crystal	symmetry	method	m_e* [mₑ]
cubic barium aluminum tantalate	Fm-3m, cubic	DFT-LDA	0.85